First-principles data

compound, space group, system, functional, remark, result, experimental value
AgMg2AlSe4, I-42m, -, DFT-HSE06, -, computed band gap 2.91 eV, -
TaMgLaSrO6, "Pc, monoclinic", -, DFT-r2SCAN, -, heat of formation -3.40 eV/atom, -
NiLaSb, "F-43m, cubic", -, DFT-r2SCAN, -, heat of formation -0.94 eV/atom, -
SiSe, "Cmc21, orthorhombic", -, DFT-HSE06, -, HSE06 band gap of the free-standing monolayer 1.48 eV, -
NbCaO4, "P21/c, monoclinic", -, DFT-HSE06, -, computed band gap 3.87 eV, -
C14 Zn2Ti, "P63/mmc, hexagonal", -, derived from the RPA on formation and cohesion (on r2SCAN's orbitals), -, RPA-calculated compound formation energy ΔEf per Zn -0.23 eV, -
SnMn2CaO6, "R3, rhombohedral", -, r2SCAN+U, -, shear modulus of elasticity 67 GPa; modulus of elasticity in tension 175 GPa, -
Al4C2SeS, I-4, (100) surface, DFT-r2SCAN, -, surface energy σ 1.87 J m-2, -
ordered BeTe0.75Se0.25, "P-4m2, tetragonal", -, "diffusion Monte Carlo on cohesion (with LDA's fixed nodes, against r2SCAN)", -, DMC correction to E_coh -0.09 eV/atom, -
GaCo5Mn4, "P4/mmm, tetragonal", -, "PBEsol+DMFT at 600 K with a fixed double counting, paramagnetic", -, DMFT gap in the paramagnetic phase 0.0 eV; largest unscreened (instantaneous) local moment along one axis within DMFT 3.53 μ_B; largest long-lived local moment along one axis in paramagnetic DMFT 3.31 μ_B, -
SrFeSbO5, Pbam, (100) surface, r2SCAN+U, -, ionisation energy 5.06 eV, -
C20H4B2F10, P-1, -, "G₀W₀@r2SCAN, before the exciton", -, computed fundamental gap from G0W0 without electron–hole interaction 4.12 eV, -
MoLiN2, "R3m, rhombohedral", -, DFT-r2SCAN, the magnetic order is undecided, maximum local magnetic moment 0.12 μ_B; saturation magnetic polarisation Js 0.09 T; absolute DOS spin polarization at EF 32 %; energy of the lowest non-ferromagnetic order relative to the ferromagnetic state 2 meV per magnetic atom, -
NaBaP3O9·3H2O, "P-1, triclinic", -, r2SCAN0, -, heat of formation -2.04 eV/atom, -
Zr2S, "Pnnm, orthorhombic", -, DFT-r2SCAN, -, B0 136 GPa, -
Mn2YGeC, "Cmcm, orthorhombic", (110) facet, DFT-r2SCAN, -, surface energy σ 1.90 J m-2, -
Ca2BiMnO6, Cmc21, -, DFT-HSE06, -, cell volume per atom 14.7 Å^3/atom, -
Al8Fe4Zr, "I4/mmm, tetragonal", -, DFT-r2SCAN, -, heat of formation -0.38 eV/atom, -
AgPdMg2, "P4/mmm, tetragonal", -, DFT-r2SCAN, -, heat of formation -0.47 eV/atom, -
ZrS3, "P21/m, monoclinic", -, "HSE06, with r2SCAN's spin-orbit correction", -, computed energy gap of the cell's light-absorbing material 1.97 eV, "optical gap 2.2 eV (ZrSe3 type, optical absorption)"
tetragonal KN3, -, -, DFT-HSE06, -, computed lowest direct bandgap 5.53 eV, -
Hf3Se4, "Cmmm, orthorhombic", -, DFT-r2SCAN, -, B0 93 GPa, -
ordered PbZr0.75Ti0.25O3, "Pm, monoclinic", -, DFT-r2SCAN, -, net magnetic moment μ 0.00 μ_B/atom, -
Nb3N2, "Immm, orthorhombic", -, DFT-r2SCAN, -, net magnetic moment μ 0.00 μ_B/atom, -